Relaxed structures from a DFT study of interstitial Co at the perfect 60° dislocation in Si (Fd-3m)

They can include metastable forms and reference structures, such as a clean host or a free molecule. Learned potentials proposed many of the starting structures, and made any amorphous part.

The defect in the dipole's cell (CoSi576, charge +1, net moment 2 μB), relaxed in r2SCAN:
577
Lattice="18.2425 -18.9558 -1.0481 21.6862 18.9558 0.6063 0 0 15.3992" pbc="T T T"
Si 23.82 -0.405 -0.183
Si 25.962 0.436 -0.194
Si 17.629 -2.761 -0.061
Si 19.82 -16.201 0.008
Si 22.106 -15.402 0.021
Si 22.261 -5.927 0.049
Si 15.479 -3.595 0.007
Si 22.105 -3.561 -0.034
Si 24.314 -2.742 -0.015
Si 15.479 -15.433 0.065
Si 15.638 -13.083 0.134
Si 22.273 -13.034 0.071
Si 24.547 -12.271 0.111
Si 17.844 -12.25 0.088
Si 17.89 -9.891 0.106
Si 24.594 -9.876 0.108
Si 20.102 -9.086 0.082
Si 13.503 -6.825 0.145
Si 20.049 -6.723 0.051
Si 26.842 -6.65 0.122
Si 15.645 -5.946 0.087
Si 29.095 -3.307 0.139
Si 11.3 -3.177 0.143
Si 13.55 -9.142 0.174
Si 26.85 -9.077 0.167
Si 29.096 -5.761 0.185
Si 11.346 -9.857 0.344
Si 31.538 -2.637 0.347
Si 10.893 -0.929 0.331
Si 32.234 -0.328 0.438
Si 9.13 -6.138 0.482
Si 38.794 -0.427 0.509
Si 34.507 0.395 0.513
Si 6.914 -6.77 0.603
Si 9.145 -3.852 0.587
Si 34.945 2.731 0.728
Si 4.989 -2.744 0.755
Si 30.781 3.855 0.883
Si 33.089 6.796 0.885
Si 5.435 -0.409 0.968
Si 7.71 0.311 1.038
Si 1.144 0.412 0.972
Si 30.886 6.16 0.999
Si 29.066 0.851 1.127
Si 8.4 2.62 1.133
Si 28.598 9.881 1.137
Co 28.655 5.416 1.188
Si 28.613 3.081 1.339
Si 10.842 3.289 1.342
Si 10.841 5.743 1.296
Si 26.433 6.823 1.335
Si 13.087 9.059 1.314
Si 26.407 9.144 1.303
Si 24.3 13.071 1.347
Si 17.676 5.911 1.433
Si 24.296 5.923 1.399
Si 13.094 6.633 1.36
Si 19.887 6.709 1.431
Si 19.835 9.072 1.4
Si 15.343 9.86 1.373
Si 22.045 9.879 1.376
Si 22.095 12.238 1.394
Si 15.39 12.255 1.37
Si 17.664 13.019 1.411
Si 24.457 15.421 1.417
Si 15.622 2.724 1.496
Si 22.298 2.742 1.543
Si 17.83 3.546 1.515
Si 24.447 3.576 1.481
Si 17.831 15.387 1.46
Si 20.117 16.186 1.473
Si 13.976 -0.457 1.675
Si 20.538 -0.416 1.727
Si 16.115 0.388 1.663
Si 22.715 0.402 1.735
Si 27.175 -0.305 1.756
Si 18.755 -15.399 1.945
Si 18.756 -3.569 1.881
Si 25.542 -3.501 1.943
Si 14.378 -2.806 1.927
Si 20.94 -2.762 1.87
Si 16.518 -16.239 1.968
Si 18.929 -13.039 2.002
Si 21.168 -12.238 1.997
Si 21.219 -9.871 2.006
Si 16.797 -9.097 2.037
Si 23.457 -9.082 2.023
Si 16.739 -6.743 2.013
Si 23.419 -6.702 1.986
Si 18.923 -5.929 1.968
Si 25.654 -5.887 2.023
Si 12.365 -3.904 2.047
Si 27.784 -2.617 2.002
Si 14.585 -12.261 2.07
Si 14.613 -9.923 2.097
Si 27.974 -9.923 2.111
Si 30.229 -6.621 2.135
Si 12.438 -6.186 2.123
Si 32.518 -5.882 2.243
Si 10.239 -9.154 2.311
Si 32.64 -3.496 2.28
Si 34.987 -2.764 2.345
Si 31.18 0.71 2.263
Si 10.231 -6.854 2.369
Si 35.502 -0.434 2.435
Si 8.125 -2.949 2.547
Si 37.77 0.379 2.453
Si 5.864 -5.959 2.553
Si 5.938 -3.632 2.648
Si 33.942 3.614 2.664
Si 10.847 -0.896 2.776
Si 31.728 2.945 2.758
Si 34.067 5.941 2.791
Si 2.189 -0.398 2.897
Si 4.477 0.406 2.936
Si 8.569 -0.667 2.959
Si 4.952 2.743 2.994
Si 29.733 6.854 2.992
Si 29.695 9.154 3.032
Si 7.299 3.465 3.06
Si 7.419 5.856 3.093
Si 9.708 6.597 3.197
Si 11.962 9.9 3.22
Si 25.307 9.936 3.221
Si 12.149 2.624 3.322
Si 14.286 5.876 3.306
Si 27.545 6.064 3.282
Si 16.52 6.691 3.345
Si 23.19 6.729 3.318
Si 16.481 9.07 3.308
Si 23.135 9.083 3.292
Si 18.72 9.859 3.325
Si 18.773 12.227 3.333
Si 25.345 12.264 3.256
Si 21.013 13.028 3.33
Si 25.547 2.799 3.418
Si 14.396 3.493 3.385
Si 21.171 3.557 3.45
Si 27.641 3.717 3.379
Si 21.006 5.915 3.361
Si 21.189 15.389 3.388
Si 23.432 16.22 3.37
Si 12.691 0.306 3.503
Si 18.99 2.746 3.463
Si 17.222 -0.425 3.631
Si 19.385 0.399 3.624
Si 23.928 -0.388 3.682
Si 26.098 0.491 3.688
Si 22.11 -3.553 3.816
Si 17.636 -2.767 3.796
Si 24.327 -2.738 3.838
Si 19.82 -16.198 3.858
Si 15.459 -15.432 3.897
Si 22.103 -15.395 3.87
Si 22.271 -13.03 3.92
Si 17.843 -12.251 3.936
Si 20.102 -9.084 3.93
Si 20.051 -6.719 3.897
Si 15.642 -5.956 3.942
Si 22.265 -5.921 3.897
Si 15.489 -3.601 3.852
Si 11.222 -2.996 3.857
Si 15.634 -13.078 3.975
Si 24.545 -12.267 3.959
Si 17.89 -9.89 3.955
Si 24.592 -9.875 3.956
Si 26.848 -9.077 4.016
Si 26.839 -6.652 3.97
Si 29.09 -5.766 4.031
Si 29.081 -3.315 3.982
Si 13.545 -9.181 4.055
Si 13.513 -6.87 4.05
Si 11.338 -9.901 4.201
Si 31.505 -2.643 4.186
Si 32.064 -0.307 4.208
Si 9.138 -6.091 4.321
Si 34.406 0.407 4.323
Si 6.924 -6.749 4.446
Si 9.136 -3.793 4.412
Si 38.806 -0.432 4.365
Si 5.015 -2.746 4.621
Si 34.913 2.734 4.557
Si 33.015 6.747 4.742
Si 1.133 0.418 4.816
Si 30.799 3.776 4.775
Si 5.535 -0.422 4.858
Si 30.805 6.07 4.871
Si 7.88 0.29 4.976
Si 8.433 2.626 4.994
Si 28.601 9.899 4.988
Si 26.394 9.184 5.126
Si 10.857 3.297 5.201
Si 10.848 5.747 5.151
Si 24.285 5.94 5.241
Si 13.098 6.635 5.211
Si 26.404 6.875 5.158
Si 13.089 9.06 5.165
Si 15.344 9.859 5.225
Si 22.048 9.878 5.226
Si 22.097 12.238 5.245
Si 15.392 12.251 5.222
Si 24.307 13.064 5.207
Si 15.611 2.724 5.343
Si 28.719 2.98 5.333
Si 24.444 3.587 5.336
Si 17.673 5.907 5.284
Si 19.887 6.706 5.284
Si 19.836 9.071 5.251
Si 17.666 13.014 5.261
Si 17.835 15.38 5.311
Si 24.473 15.419 5.279
Si 20.117 16.183 5.322
Si 22.298 2.75 5.386
Si 17.826 3.54 5.367
Si 13.844 -0.502 5.498
Si 16.011 0.376 5.498
Si 20.551 -0.416 5.557
Si 22.715 0.408 5.551
Si 18.761 -3.572 5.734
Si 20.944 -2.762 5.72
Si 27.247 -0.324 5.681
Si 16.501 -16.234 5.808
Si 18.746 -15.403 5.792
Si 21.165 -12.242 5.848
Si 23.416 -6.706 5.837
Si 18.931 -5.93 5.819
Si 12.293 -3.736 5.81
Si 25.54 -3.51 5.797
Si 14.38 -2.81 5.764
Si 18.924 -13.043 5.853
Si 14.595 -12.275 5.923
Si 21.216 -9.873 5.857
Si 16.802 -9.095 5.887
Si 23.455 -9.086 5.873
Si 16.747 -6.741 5.863
Si 12.389 -6.061 5.939
Si 25.651 -5.893 5.875
Si 27.787 -2.643 5.859
Si 14.63 -9.949 5.956
Si 27.975 -9.918 5.961
Si 30.229 -6.615 5.984
Si 10.242 -9.14 6.148
Si 32.517 -5.872 6.087
Si 32.639 -3.481 6.12
Si 10.223 -6.838 6.207
Si 34.985 -2.758 6.187
Si 35.462 -0.421 6.246
Si 31.371 0.651 6.223
Si 37.75 0.383 6.284
Si 5.882 -5.955 6.409
Si 8.186 -2.948 6.421
Si 29.093 0.874 6.408
Si 5.983 -3.625 6.513
Si 34 3.623 6.535
Si 31.816 2.932 6.637
Si 34.074 5.949 6.634
Si 2.168 -0.394 6.727
Si 4.438 0.417 6.747
Si 4.95 2.748 6.836
Si 29.709 6.853 6.817
Si 8.77 -0.724 6.917
Si 7.298 3.48 6.901
Si 7.418 5.866 6.938
Si 29.704 9.152 6.877
Si 9.708 6.604 7.046
Si 27.567 3.891 7.136
Si 27.507 6.173 7.063
Si 23.14 9.086 7.145
Si 11.963 9.905 7.07
Si 25.322 9.916 7.087
Si 25.362 12.253 7.114
Si 12.152 2.593 7.181
Si 14.394 3.483 7.239
Si 14.283 5.868 7.158
Si 21.012 5.914 7.214
Si 16.517 6.686 7.195
Si 23.194 6.733 7.174
Si 16.48 9.066 7.158
Si 18.717 9.856 7.175
Si 18.77 12.224 7.184
Si 21.008 13.025 7.179
Si 21.181 15.385 7.236
Si 23.417 16.225 7.212
Si 18.995 2.746 7.312
Si 25.558 2.789 7.258
Si 21.179 3.554 7.302
Si 17.221 -0.42 7.446
Si 12.754 0.279 7.426
Si 23.821 -0.405 7.518
Si 19.398 0.398 7.454
Si 25.959 0.439 7.508
Si 17.628 -2.762 7.639
Si 19.817 -16.202 7.707
Si 22.105 -15.403 7.721
Si 22.26 -5.927 7.749
Si 15.479 -3.597 7.707
Si 22.105 -3.562 7.666
Si 24.313 -2.742 7.686
Si 15.482 -15.433 7.764
Si 15.635 -13.082 7.834
Si 22.273 -13.034 7.77
Si 17.841 -12.25 7.788
Si 24.547 -12.271 7.811
Si 17.89 -9.891 7.806
Si 24.594 -9.877 7.808
Si 20.101 -9.086 7.781
Si 13.501 -6.831 7.845
Si 20.048 -6.723 7.75
Si 26.843 -6.65 7.821
Si 15.643 -5.949 7.787
Si 29.095 -3.307 7.84
Si 11.3 -3.177 7.842
Si 13.542 -9.148 7.874
Si 26.85 -9.076 7.867
Si 29.096 -5.761 7.885
Si 11.343 -9.878 8.042
Si 31.537 -2.638 8.047
Si 10.893 -0.929 8.031
Si 32.231 -0.331 8.142
Si 9.129 -6.139 8.182
Si 38.794 -0.426 8.209
Si 34.504 0.395 8.213
Si 6.914 -6.781 8.303
Si 9.145 -3.854 8.287
Si 34.95 2.73 8.426
Si 4.99 -2.746 8.455
Si 30.791 3.844 8.59
Si 33.027 6.772 8.58
Si 5.435 -0.411 8.668
Si 7.709 0.311 8.738
Si 1.144 0.411 8.671
Si 30.813 6.128 8.701
Si 8.4 2.62 8.833
Si 28.597 9.87 8.839
Si 29.045 0.912 8.852
Si 28.64 3.16 9.038
Si 10.842 3.289 9.042
Si 10.842 5.743 8.996
Si 26.431 6.823 9.031
Si 13.087 9.059 9.014
Si 26.398 9.141 9.005
Si 24.299 13.072 9.046
Si 17.676 5.911 9.132
Si 24.293 5.934 9.095
Si 13.095 6.633 9.059
Si 19.886 6.709 9.131
Si 19.835 9.072 9.1
Si 15.343 9.861 9.073
Si 22.045 9.879 9.075
Si 22.095 12.238 9.094
Si 15.39 12.256 9.069
Si 17.664 13.019 9.11
Si 24.456 15.422 9.116
Si 15.623 2.724 9.196
Si 22.308 2.745 9.243
Si 17.832 3.545 9.216
Si 24.456 3.582 9.176
Si 17.831 15.387 9.16
Si 20.117 16.186 9.173
Si 13.976 -0.457 9.374
Si 20.538 -0.416 9.427
Si 16.116 0.388 9.363
Si 22.714 0.403 9.434
Si 27.183 -0.298 9.454
Si 18.754 -15.4 9.645
Si 18.756 -3.569 9.58
Si 25.543 -3.501 9.642
Si 14.378 -2.807 9.626
Si 20.94 -2.763 9.569
Si 16.517 -16.239 9.669
Si 18.929 -13.04 9.701
Si 21.168 -12.239 9.696
Si 21.219 -9.871 9.705
Si 16.796 -9.098 9.736
Si 23.457 -9.082 9.722
Si 16.738 -6.744 9.712
Si 23.42 -6.702 9.685
Si 18.923 -5.929 9.667
Si 25.654 -5.886 9.722
Si 12.365 -3.905 9.746
Si 27.784 -2.612 9.699
Si 14.575 -12.261 9.768
Si 14.612 -9.925 9.795
Si 27.974 -9.923 9.81
Si 30.229 -6.621 9.835
Si 12.437 -6.187 9.822
Si 32.519 -5.882 9.943
Si 10.239 -9.159 10.004
Si 32.639 -3.495 9.98
Si 34.986 -2.764 10.045
Si 31.169 0.705 9.961
Si 10.232 -6.859 10.066
Si 35.501 -0.433 10.134
Si 8.125 -2.949 10.247
Si 37.77 0.379 10.153
Si 5.865 -5.963 10.252
Si 5.939 -3.636 10.348
Si 31.759 2.928 10.444
Si 33.959 3.614 10.368
Si 10.847 -0.897 10.476
Si 34.055 5.944 10.476
Si 2.188 -0.398 10.597
Si 4.477 0.406 10.636
Si 8.569 -0.668 10.659
Si 4.951 2.743 10.693
Si 29.718 6.833 10.677
Si 29.7 9.135 10.735
Si 7.298 3.465 10.759
Si 7.42 5.856 10.793
Si 27.555 6.046 10.926
Si 9.709 6.598 10.897
Si 11.962 9.901 10.92
Si 25.302 9.945 10.917
Si 12.15 2.624 11.022
Si 14.287 5.876 11.006
Si 16.522 6.691 11.045
Si 23.185 6.728 11.016
Si 16.482 9.071 11.008
Si 23.135 9.083 10.993
Si 18.72 9.859 11.025
Si 18.773 12.227 11.033
Si 25.343 12.27 10.956
Si 21.013 13.028 11.029
Si 25.557 2.793 11.118
Si 14.397 3.493 11.084
Si 21.177 3.557 11.148
Si 27.641 3.723 11.069
Si 21.003 5.915 11.062
Si 21.189 15.389 11.087
Si 23.432 16.22 11.07
Si 12.691 0.306 11.202
Si 18.994 2.746 11.163
Si 17.222 -0.425 11.33
Si 19.385 0.399 11.323
Si 23.923 -0.395 11.381
Si 26.089 0.484 11.38
Si 22.109 -3.556 11.515
Si 17.636 -2.768 11.495
Si 24.324 -2.742 11.537
Si 19.82 -16.198 11.559
Si 15.462 -15.433 11.602
Si 22.103 -15.395 11.57
Si 22.271 -13.029 11.619
Si 17.842 -12.252 11.634
Si 20.102 -9.086 11.629
Si 20.05 -6.721 11.596
Si 15.641 -5.957 11.642
Si 22.263 -5.924 11.596
Si 15.489 -3.602 11.552
Si 11.222 -2.997 11.556
Si 15.633 -13.079 11.669
Si 24.545 -12.267 11.658
Si 17.89 -9.891 11.654
Si 24.592 -9.875 11.656
Si 26.848 -9.077 11.715
Si 13.513 -6.872 11.749
Si 26.839 -6.652 11.67
Si 29.089 -5.765 11.73
Si 29.08 -3.315 11.679
Si 13.544 -9.182 11.753
Si 11.337 -9.904 11.895
Si 31.504 -2.642 11.887
Si 32.062 -0.306 11.902
Si 9.138 -6.093 12.018
Si 34.404 0.407 12.023
Si 6.926 -6.754 12.146
Si 9.136 -3.795 12.111
Si 38.805 -0.432 12.064
Si 5.014 -2.746 12.32
Si 34.918 2.732 12.262
Si 30.806 3.774 12.447
Si 33.011 6.744 12.438
Si 1.133 0.417 12.516
Si 5.535 -0.421 12.557
Si 30.8 6.067 12.56
Si 7.879 0.29 12.675
Si 8.432 2.626 12.693
Si 28.603 9.892 12.684
Si 10.848 5.747 12.85
Si 26.396 6.885 12.778
Si 26.391 9.193 12.822
Si 10.857 3.297 12.9
Si 24.285 5.938 12.94
Si 13.098 6.635 12.911
Si 13.089 9.06 12.865
Si 15.344 9.859 12.924
Si 22.047 9.878 12.927
Si 22.097 12.238 12.946
Si 15.392 12.251 12.922
Si 24.306 13.065 12.909
Si 15.611 2.724 13.043
Si 28.724 2.982 13.019
Si 24.452 3.584 13.032
Si 17.674 5.907 12.985
Si 19.888 6.706 12.985
Si 19.836 9.071 12.952
Si 17.666 13.014 12.961
Si 17.834 15.38 13.01
Si 24.472 15.42 12.98
Si 20.116 16.183 13.022
Si 22.303 2.751 13.087
Si 17.827 3.539 13.066
Si 13.844 -0.503 13.197
Si 16.011 0.375 13.198
Si 22.714 0.407 13.249
Si 20.55 -0.416 13.258
Si 18.761 -3.572 13.433
Si 20.944 -2.763 13.419
Si 27.24 -0.329 13.372
Si 16.504 -16.235 13.511
Si 18.748 -15.403 13.493
Si 21.165 -12.242 13.547
Si 23.415 -6.707 13.536
Si 18.932 -5.93 13.518
Si 12.292 -3.738 13.51
Si 25.538 -3.512 13.496
Si 14.379 -2.812 13.464
Si 18.925 -13.043 13.551
Si 14.603 -12.273 13.621
Si 21.216 -9.873 13.556
Si 16.804 -9.094 13.587
Si 23.455 -9.087 13.573
Si 16.748 -6.74 13.562
Si 12.387 -6.064 13.638
Si 25.65 -5.894 13.575
Si 27.786 -2.646 13.557
Si 14.631 -9.947 13.654
Si 27.975 -9.918 13.66
Si 30.229 -6.615 13.683
Si 10.238 -9.147 13.843
Si 32.517 -5.872 13.788
Si 32.639 -3.481 13.82
Si 10.219 -6.842 13.905
Si 34.986 -2.758 13.887
Si 35.463 -0.422 13.944
Si 31.371 0.654 13.919
Si 37.75 0.383 13.984
Si 5.881 -5.953 14.105
Si 8.187 -2.948 14.12
Si 29.091 0.87 14.084
Si 5.982 -3.623 14.211
Si 33.994 3.623 14.238
Si 31.802 2.943 14.322
Si 34.084 5.948 14.321
Si 2.168 -0.394 14.427
Si 4.438 0.417 14.446
Si 4.951 2.748 14.535
Si 29.709 6.844 14.515
Si 8.77 -0.724 14.616
Si 7.298 3.48 14.6
Si 7.418 5.866 14.638
Si 29.696 9.149 14.583
Si 27.456 6.195 14.699
Si 9.708 6.604 14.746
Si 27.558 3.894 14.812
Si 23.141 9.085 14.846
Si 11.963 9.905 14.77
Si 25.323 9.914 14.786
Si 25.362 12.252 14.815
Si 12.152 2.593 14.881
Si 14.393 3.483 14.938
Si 14.282 5.868 14.858
Si 21.016 5.914 14.916
Si 16.517 6.686 14.895
Si 23.201 6.732 14.874
Si 16.479 9.066 14.858
Si 18.717 9.856 14.875
Si 18.77 12.224 14.884
Si 21.008 13.025 14.879
Si 21.181 15.385 14.936
Si 23.417 16.225 14.912
Si 18.994 2.746 15.012
Si 25.551 2.785 14.969
Si 21.178 3.554 15
Si 17.221 -0.419 15.146
Si 12.754 0.279 15.125
Si 19.398 0.399 15.154
